1. Ba4 Bi2 Se1 (No. 139): mBEEF formation enthalpy -1.3 eV/atom
2. Cl1 La1 O4 Sb2 (No. 123): SevenNet-l3i5 (machine-learned potential) formation enthalpy -2.0 eV/atom